First-principles data

[r2SCAN meta-GGA] Sc2SiBSe(10-12) slab [P-6m2]: γ_surf = 1.24 J/m^2
[r2SCAN meta-GGA] AlGeTaO6(211) slab [P42nm]: γ_surf = 1.38 J/m^2
[r2SCAN meta-GGA] KSi2As3 [C2/c], temperature: 300: κL along c at 300 K (r2SCAN-BTE) = 0.42 W/(m K)
[r2SCAN meta-GGA] Sc3CuAl7Ge(112) slab [Pmmm]: γ_surf = 1.37 J/m^2